First-principles data

- Mg3Nb2O8 (magnesium niobium oxide) (Cmce), neutral oxygen vacancy, 16g site at (0.24, 0.12, 0.49), under O-rich conditions: r2SCAN meta-GGA defect formation energy without geometry optimisation 6.53 eV, change in net magnetisation 0.0 μB
- Ca2HfO4 (calcium hafnium oxide) (Pbam), vanadium incorporated on the hafnium sublattice: HSE06 hybrid DFT E(0/1+) - E_VBM 1.66 eV, donor ionization energy (0/1+) 3.80 eV, acceptor ionization energy (1-/0) 3.10 eV, E_CBM - E(1-/0) 2.36 eV, E(2-/1-) - E_VBM 4.68 eV, E_CBM - E(2-/1-) 0.78 eV